First-principles data

Ba2InSbSe5 (Cmc2_1), +2.25% [001] uniaxial strain / SevenNet-0+D3(BJ) (machine-learned potential) / energy relative to the unstrained cell 1.213 meV/atom / uniaxial stress, positive in tension 0.558 GPa
zinc-blende GaBi (F-43m), +1.6% uniaxial strain along [001], other dimensions held / PET-OMat-S (machine-learned potential) / energy relative to the unstrained cell 1.554 meV/atom / uniaxial stress, positive in tension 0.865 GPa
orthorhombic germanium telluride, (001) plane strained biaxially by +2% / r2SCAN+rVV10 / energy relative to the unstrained cell 4.110 meV/atom / mean in-plane stress, positive in tension 1.271 GPa
ordered W0.5Mo0.5N (P3m1), (0001) plane strained biaxially by -1.6% / PET-OMat-S (machine-learned potential) / energy relative to the unstrained cell 12.85 meV/atom / mean in-plane stress, positive in tension -12.87 GPa
SnSi2O6 (C2), sheared by +5.4% between the [001] and [010] axes / PET-OMAD-S (machine-learned potential) / energy relative to the unstrained cell 3.057 meV/atom / shear stress 1.243 GPa
Ge2Sb2Te5 (Cm), +3.6% biaxial strain in the (100) plane / GGA-PBEsol (remark: doubtful) / energy relative to the unstrained cell 20.74 meV/atom
niobium diantimonide (C2/m), (010)-plane biaxial strain: +1.6%, cell clamped out of plane / r²SCAN / energy relative to the unstrained cell 8.747 meV/atom / mean in-plane stress, positive in tension 3.829 GPa
ordered ZnGa0.5Al1.5O4 (Cm), +2% [010] uniaxial strain / MACE-MPA-0 (machine-learned potential) / energy relative to the unstrained cell 1.916 meV/atom / uniaxial stress, positive in tension 2.946 GPa
MoSSe, two-dimensional structure, in-plane εxx = εyy = +2% / optB86b-vdW / energy relative to the unstrained cell 10.81 meV/atom / mean in-plane stress, positive in tension 2.833 N/m
L12 FePd3 (Pm-3m), (110) plane strained biaxially by +1.6% / MACE-MPA-0 (machine-learned potential) / energy relative to the unstrained cell 7.552 meV/atom / mean in-plane stress, positive in tension 5.001 GPa
ordered Cd0.5Zn0.5Se0.5Te0.5 (R3m), (0001) plane strained biaxially by +0.8% / GGA-PBE / energy relative to the unstrained cell 0.906 meV/atom / mean in-plane stress, positive in tension 0.682 GPa
zinc-blende ZnS (F-43m), -1.6% uniaxial strain along [001] / PET-OMAD-S (machine-learned potential) / energy relative to the unstrained cell 0.791 meV/atom / uniaxial stress, positive in tension -0.839 GPa
Pt3Al (Pm-3m), (001) plane strained biaxially by +0.8% / PET-OMat-S (machine-learned potential) / energy relative to the unstrained cell 1.380 meV/atom / mean in-plane stress, positive in tension 1.778 GPa
tungsten diselenide, two-dimensional structure, in-plane εxx = εyy = +3% / GGA-PBE / energy relative to the unstrained cell 23.56 meV/atom / mean in-plane stress, positive in tension 3.779 N/m
ordered Ba0.5Sr0.5TiO3 (P4mm), (001) plane strained biaxially by +3% / CHGNet 0.3.0 (machine-learned potential) / energy relative to the unstrained cell 17.08 meV/atom / mean in-plane stress, positive in tension 6.909 GPa
ordered Hf0.5Zr0.5N (P4/nmm), (001)-plane biaxial strain: +2%, cell clamped out of plane / GGA-PBE (remark: doubtful) / energy relative to the unstrained cell 17.84 meV/atom
ordered HgS0.5Se0.5 (P-4m2), +0.5% [001] uniaxial strain / r²SCAN / energy relative to the unstrained cell 0.042 meV/atom / uniaxial stress, positive in tension 0.107 GPa
TlO4Cl (F-43m), +1.5% biaxial strain in the (001) plane / PET-OMAD-S (machine-learned potential) / energy relative to the unstrained cell 0.524 meV/atom / mean in-plane stress, positive in tension 0.272 GPa
Sr3Ni2O5 (Immm), (100)-plane biaxial strain: +2.4%, cell clamped out of plane / rigid-ion Morse (force field) (remark: doubtful: it relaxed to a cell whose proportions differ from the given one's by over 8%) / energy relative to the unstrained cell 14.69 meV/atom / mean in-plane stress, positive in tension 6.282 GPa
antimony telluride, two-dimensional structure, in-plane εxx = εyy = +3% / PET-MAD-S 1.6+D3(BJ) (machine-learned potential) / energy relative to the unstrained cell 11.97 meV/atom / mean in-plane stress, positive in tension 1.968 N/m
silica (P6_422), (0001)-plane biaxial strain: +1.6%, cell clamped out of plane / PET-MAD-S 1.6 (machine-learned potential) / energy relative to the unstrained cell 6.053 meV/atom / mean in-plane stress, positive in tension 4.354 GPa
Cd4SSe2Te (P3m1), +1.5% biaxial strain in the (0001) plane, other dimensions held / PET-OMat-S (machine-learned potential) / energy relative to the unstrained cell 4.029 meV/atom / mean in-plane stress, positive in tension 1.360 GPa
zinc-blende mercury selenide (F-43m), (111) plane strained biaxially by +2.4% / r2SCAN+rVV10 / energy relative to the unstrained cell 8.150 meV/atom / mean in-plane stress, positive in tension 1.906 GPa
AgAsO3 (C2/c), sheared by +3.6% between the [100] and [010] axes / GGA-PBE / energy relative to the unstrained cell 0.453 meV/atom / shear stress 0.263 GPa
B20 cobalt monosilicide, -3% [001] uniaxial strain / GFN1-xTB (tight binding) / energy relative to the unstrained cell 8.528 meV/atom / uniaxial stress, positive in tension -8.105 GPa
Ti3Mo5N8 (Pmm2), +3% [001] uniaxial strain / PET-MAD-S 1.6 (machine-learned potential) / energy relative to the unstrained cell 9.141 meV/atom / uniaxial stress, positive in tension 9.957 GPa
C2Si (P3m1), (0001) plane strained biaxially by -1.2% / non-SCC DFTB (tight binding) / energy relative to the unstrained cell 5.343 meV/atom / mean in-plane stress, positive in tension -7.947 GPa
wurtzite ZnSe (P63mc), +0.75% biaxial strain in the (0001) plane / PBE+D3(BJ) / energy relative to the unstrained cell 0.980 meV/atom / mean in-plane stress, positive in tension 0.939 GPa
HfSTe, two-dimensional structure, in-plane εxx = εyy = +3.6% / MACE-MPA-0 (machine-learned potential) / energy relative to the unstrained cell 20.21 meV/atom / mean in-plane stress, positive in tension 2.021 N/m
Sr2HfTiO6 (P4/mmm), +1% uniaxial strain along [100], other dimensions held / r²SCAN / energy relative to the unstrained cell 1.183 meV/atom / uniaxial stress, positive in tension 3.245 GPa
W2Ti2C3Si (P-3m1), sheared by +2.4% between the [11-20] and [1-100] axes / PET-OMAD-S (machine-learned potential) / energy relative to the unstrained cell 2.509 meV/atom / shear stress 2.957 GPa
rutile titanium dioxide (P4_2/mnm), (001) plane strained biaxially by +1.5% / GFN1-xTB (tight binding) / energy relative to the unstrained cell 2.887 meV/atom / mean in-plane stress, positive in tension 3.228 GPa